DFT results

| Crystal | Space group | Case | Method | Substitution energy [eV] |
|---|---|---|---|---|
| Al7P6As | Imm2, no. 44 | Sn_{Al} (site 1 of 4), sublattice concentration 1/14 | PET-OMat-S (machine-learned potential) | 1.5 |